{"formula": "aqueous cleavage of the Si-O bond of Si(OH)3-OPO(OH)2 (a cluster model of phosphosilicate glass) by F⁻", "case": "3 further explicit waters, etchant at 1 mol/L, associative path", "xc": "PBE0-D3(BJ)/SMD//B3LYP-D4", "remark": "this method missed its lab check", "ΔG‡ at 25 °C (maximum rise in G from the reactants or any prior minimum) [kJ/mol]": 35.0, "decadic logarithm of the Eyring–Polanyi rate per bond in s⁻¹ at 25 °C with etchant at 1 mol dm⁻³": 6.7}
{"formula": "the aqueous cleavage of the Ge-F bond of [GeF4-F]⁻ by water (helped by HF)", "case": "3 further explicit waters, etchant at 1 mol/L, an alternative to the lowest path found, associative path", "xc": "r²SCAN-D4/SMD//B3LYP-D4", "remark": "this method missed its lab check", "ΔG‡ at 25 °C (maximum rise in G from the reactants or any prior minimum) [kJ/mol]": 77.4}
{"formula": "aqueous oxidation of the Ge-Ge bond of GeH2(GeH3)-GeH3 (a cluster model of germanium) by H2O2 with NH3", "case": "3 further explicit waters, etchant at 1 mol/L, its parts already together, one-step oxidation", "xc": "PBE0-D3(BJ)/SMD//B3LYP-D4", "remark": "this method missed its lab check; ωB97M-V's barriers for Ge and SiGe are far above those from measured etch rates", "ΔG‡ at 25 °C (maximum rise in G from the reactants or any prior minimum) [kJ/mol]": 133.4, "per-bond log10 TST rate (rate in s⁻¹) for 1 M preassociated etchant at T = 25 °C": -10.6}
{"formula": "aqueous cleavage of the Si-C bond of Si(OH)3-CH2OH (a cluster model of a low-k film, as made or after a plasma) by acid hydrolysis with H3O⁺", "case": "3 further explicit waters, etchant at 1 mol/L, an alternative to the lowest path found, associative path", "xc": "LC-ωPBE-D3(BJ)/SMD//B3LYP-D4", "remark": "this method missed its lab check; probably too high, as the hydronium must stay beside the bond", "ΔG‡ at 25 °C (maximum rise in G from the reactants or any prior minimum) [kJ/mol]": 209.0}
{"formula": "oxidation of the Ge–Si bond in Ge(OSiH3)3-SiH3 (a cluster model of SiGe beneath its native oxide) by HO2⁻ in aqueous solution", "case": "3 further explicit waters, etchant at 1 mol/L, an alternative to the lowest path found, multistep oxidation", "xc": "ωB97M-V/SMD//B3LYP-D4", "remark": "this method missed its lab check; rough, as a constrained structure stands in for a saddle; the vibrations don't confirm a saddle; ωB97M-V's barriers for Ge and SiGe are far above those from measured etch rates", "ΔG‡ at 25 °C (maximum rise in G from the reactants or any prior minimum) [kJ/mol]": 75.9}
{"formula": "aqueous cleavage of the B-O bond of [B(OH)F2-OSiH3]⁻ (a cluster model of borosilicate glass) by acid hydrolysis with H3O⁺", "case": "3 further explicit waters, etchant at 1 mol/L, an alternative to the lowest path found, direct path with no adduct", "xc": "DLPNO-CCSD(T)/CBS//B3LYP-D4 plus ωB97M-V/SMD solvation", "remark": "this method missed its lab check", "ΔG‡ at 25 °C (maximum rise in G from the reactants or any prior minimum) [kJ/mol]": 59.8}
{"formula": "aqueous cleavage of the Hf-O bond of Hf(OH)3-OAl(OH)2(H2O) (a cluster model of doped or mixed HfO2) by OH⁻", "case": "3 further explicit waters, etchant at 1 mol/L, hydrolysis", "xc": "ωB97M-V/C-PCM//B3LYP-D4", "remark": "this method missed its lab check; the metal has fewer neighbors than in many solids, so may react far more easily than its film; the metal may hold too few waters; ωB97M-V's barriers on metals are below measured ones; forms with a further bridge, which can be much lower, were left out", "ΔG‡ at 25 °C (maximum rise in G from the reactants or any prior minimum) [kJ/mol]": 51.7, "decadic logarithm of the Eyring–Polanyi rate per bond in s⁻¹ at 25 °C with etchant at 1 mol dm⁻³": 3.7}
{"formula": "HF2⁻ pathway for Si–O cleavage of the SiO_xN_y model cluster Si(NHSiH3)(OSiH3)(OH)-OSiH3 in water", "case": "3 further explicit waters, etchant at 1 mol/L, associative path", "xc": "ωB97M-V/SMD//B3LYP-D4", "remark": "this method missed its lab check", "ΔG‡ at 25 °C (maximum rise in G from the reactants or any prior minimum) [kJ/mol]": 41.5, "decadic logarithm of the Eyring–Polanyi rate per bond in s⁻¹ at 25 °C with etchant at 1 mol dm⁻³": 5.5, "base-10 logarithm of the second-order rate constant per bond in L/(mol·s) from the Eyring equation at 25 °C and infinite dilution": 5.5}
{"formula": "the aqueous cleavage of the Si-N bond of Si(NH2)3-NHSi(OH)3 (a cluster model of silicon nitride) by water (helped by H3PO4)", "case": "3 further explicit waters, etchant at 1 mol/L, an alternative to the lowest path found, associative path", "xc": "LC-ωPBE-D3(BJ)/SMD//B3LYP-D4", "remark": "this method missed its lab check; ωB97M-V's Si-N barriers are far below those from measured etch rates", "ΔG‡ at 25 °C (maximum rise in G from the reactants or any prior minimum) [kJ/mol]": 54.1}
{"formula": "aqueous oxidation of the Si-Ge bond of SiH-Ge at a corner of a ten-atom cage cut from silicon and capped with H, as on a (111) face, with Si elsewhere (a cluster model of SiGe) by HO2⁻", "case": "3 further explicit waters, etchant at 1 mol/L, multistep oxidation", "xc": "ωB97M-V/C-PCM//B3LYP-D4", "remark": "this method missed its lab check; ωB97M-V's barriers for Ge and SiGe are far above those from measured etch rates", "ΔG‡ at 25 °C (maximum rise in G from the reactants or any prior minimum) [kJ/mol]": 51.9, "decadic logarithm of the Eyring–Polanyi rate per bond in s⁻¹ at 25 °C with etchant at 1 mol dm⁻³": 3.7}
{"formula": "aqueous cleavage of the Ge-O bond of Ge(OH)3-OSiH3 (a cluster model of SiGe's oxide) by H2O2 (keeping its O-O bond)", "case": "3 further explicit waters, etchant at 1 mol/L, an alternative to the lowest path found, associative path", "xc": "LC-ωPBE-D3(BJ)/SMD//B3LYP-D4", "remark": "this method missed its lab check", "ΔG‡ at 25 °C (maximum rise in G from the reactants or any prior minimum) [kJ/mol]": 76.8}
{"formula": "cleavage of the Ge–Si bond by aqueous OH⁻ in the Ge(OH)3-SiH3 cluster model of SiGe", "case": "3 further explicit waters, etchant at 1 mol/L, associative path", "xc": "ωB97M-V/C-PCM//B3LYP-D4", "remark": "this method missed its lab check; ωB97M-V's barriers for Ge and SiGe are far above those from measured etch rates", "ΔG‡ at 25 °C (maximum rise in G from the reactants or any prior minimum) [kJ/mol]": 70.6, "decadic logarithm of the Eyring–Polanyi rate per bond in s⁻¹ at 25 °C with etchant at 1 mol dm⁻³": 0.4}
{"formula": "H3PO4-facilitated splitting of the Si–N linkage of Si(NH2)F2-NH2 (a molecular model of silicon nitride) by water in aqueous media", "case": "3 further explicit waters, etchant at 1 mol/L, associative path", "xc": "PBE0-D3(BJ)/SMD//B3LYP-D4", "remark": "this method missed its lab check; ωB97M-V's Si-N barriers are far below those from measured etch rates", "ΔG‡ at 25 °C (maximum rise in G from the reactants or any prior minimum) [kJ/mol]": 67.6, "decadic logarithm of the Eyring–Polanyi rate per bond in s⁻¹ at 25 °C with etchant at 1 mol dm⁻³": 1.0}
{"formula": "Ge–H cleavage of Ge(GeH3)2F-H by HF2⁻ (germanium cluster model, aqueous)", "case": "3 further explicit waters, etchant at 1 mol/L, associative path", "xc": "PBE0-D3(BJ)/SMD//B3LYP-D4", "remark": "this method missed its lab check; ωB97M-V's barriers for Ge and SiGe are far above those from measured etch rates", "ΔG‡ at 25 °C (maximum rise in G from the reactants or any prior minimum) [kJ/mol]": 117.8, "decadic logarithm of the Eyring–Polanyi rate per bond in s⁻¹ at 25 °C with etchant at 1 mol dm⁻³": -7.8}
{"formula": "Si-Ge bond breaking by F⁻(aq) in SiGe modeled as a SiH(GeH3)(SiH3)-GeH3 cluster", "case": "3 further explicit waters, etchant at 1 mol/L, associative path", "xc": "ωB97M-V/SMD//B3LYP-D4", "remark": "this method missed its lab check; ωB97M-V's barriers for Ge and SiGe are far above those from measured etch rates", "ΔG‡ at 25 °C (maximum rise in G from the reactants or any prior minimum) [kJ/mol]": 95.0, "decadic logarithm of the Eyring–Polanyi rate per bond in s⁻¹ at 25 °C with etchant at 1 mol dm⁻³": -3.9, "base-10 logarithm of the second-order rate constant per bond in L/(mol·s) from the Eyring equation at 25 °C and infinite dilution": -3.9}
{"formula": "the aqueous cleavage of the B-O bond of B(OH)2-OB(OH)2 (a cluster model of B2O3) by acid hydrolysis with H3O⁺", "case": "3 further explicit waters, etchant at 1 mol/L, an alternative to the lowest path found, associative path", "xc": "PBE0-D3(BJ)/SMD//B3LYP-D4", "remark": "this method missed its lab check; probably too high, as the hydronium must stay beside the bond", "ΔG‡ at 25 °C (maximum rise in G from the reactants or any prior minimum) [kJ/mol]": 69.7}
{"formula": "the aqueous cleavage of the Si-O bond of Si(OH)2-O in the ring Si(OH)2O(SiH2O)3 (a cluster model of SiO2) by HF with H3O⁺", "case": "3 further explicit waters, etchant at 1 mol/L, its parts already together, associative path", "xc": "LC-ωPBE-D3(BJ)/SMD//B3LYP-D4", "remark": "this method missed its lab check", "ΔG‡ at 25 °C (maximum rise in G from the reactants or any prior minimum) [kJ/mol]": 64.7, "per-bond log10 TST rate (rate in s⁻¹) for 1 M preassociated etchant at T = 25 °C": 1.5}
{"formula": "cleavage of the Si–Ge bond by aqueous OH⁻ in the Si(SiH3)2(OH)-GeH3 cluster model of SiGe", "case": "3 further explicit waters, etchant at 1 mol/L, direct path with no adduct", "xc": "r²SCAN-D4/SMD//B3LYP-D4", "remark": "this method missed its lab check; ωB97M-V's barriers for Ge and SiGe are far above those from measured etch rates", "ΔG‡ at 25 °C (maximum rise in G from the reactants or any prior minimum) [kJ/mol]": 60.4, "decadic logarithm of the Eyring–Polanyi rate per bond in s⁻¹ at 25 °C with etchant at 1 mol dm⁻³": 2.2}
{"formula": "EDA-assisted Si–Si hydrolysis step in aqueous silicon etching (cluster model Si(SiH3)(OH)2-SiH3)", "case": "3 further explicit waters, etchant at 1 mol/L, associative path", "xc": "ωB97M-V/C-PCM//B3LYP-D4", "remark": "this method missed its lab check", "ΔG‡ at 25 °C (maximum rise in G from the reactants or any prior minimum) [kJ/mol]": 52.7, "decadic logarithm of the Eyring–Polanyi rate per bond in s⁻¹ at 25 °C with etchant at 1 mol dm⁻³": 3.6}
{"formula": "Si-Si bond-breaking attack of HF2⁻(aq) on the Si(SiH3)2(OH)-SiH3 cluster model of silicon", "case": "2 further explicit waters, etchant at 1 mol/L, associative path", "xc": "PBE0-D3(BJ)/SMD//B3LYP-D4", "remark": "this method missed its lab check", "ΔG‡ at 25 °C (maximum rise in G from the reactants or any prior minimum) [kJ/mol]": 80.9, "decadic logarithm of the Eyring–Polanyi rate per bond in s⁻¹ at 25 °C with etchant at 1 mol dm⁻³": -1.4}
{"formula": "aqueous cleavage of the Si-O bond of SiF3-OPO(OH)2 (a cluster model of phosphosilicate glass) by HF with H3O⁺", "case": "3 further explicit waters, etchant at 1 mol/L, its parts already together, associative path", "xc": "PBE0-D3(BJ)/SMD//B3LYP-D4", "remark": "this method missed its lab check", "ΔG‡ at 25 °C (maximum rise in G from the reactants or any prior minimum) [kJ/mol]": 22.2, "per-bond log10 TST rate (rate in s⁻¹) for 1 M preassociated etchant at T = 25 °C": 8.9}
{"formula": "aqueous reaction Si(OSiH3)3-CH3 + H2O (Si–C cleavage, low-k organosilicate cluster model)", "case": "3 further explicit waters, in pure water, associative path", "xc": "LC-ωPBE-D3(BJ)/SMD//B3LYP-D4", "remark": "this method missed its lab check", "ΔG‡ at 25 °C (maximum rise in G from the reactants or any prior minimum) [kJ/mol]": 205.0, "log10 of the per-bond transition state theory rate in s⁻¹ at 25 °C in pure H2O": -23.1}
{"formula": "aqueous-phase Si–H scission by OH⁻ in the SiH(SiH3)2-H cluster model of Si", "case": "3 further explicit waters, etchant at 1 mol/L, associative path", "xc": "ωB97M-V/C-PCM//B3LYP-D4", "remark": "this method missed its lab check", "ΔG‡ at 25 °C (maximum rise in G from the reactants or any prior minimum) [kJ/mol]": 65.9, "decadic logarithm of the Eyring–Polanyi rate per bond in s⁻¹ at 25 °C with etchant at 1 mol dm⁻³": 1.2}
{"formula": "neutral Si–N hydrolysis of Si(NH2)3-NHSiF3 (Si3N4 cluster model) in water", "case": "3 further explicit waters, in pure water, an alternative to the lowest path found, associative path", "xc": "LC-ωPBE-D3(BJ)/SMD//B3LYP-D4", "remark": "this method missed its lab check; ωB97M-V's Si-N barriers are far below those from measured etch rates", "ΔG‡ at 25 °C (maximum rise in G from the reactants or any prior minimum) [kJ/mol]": 99.9}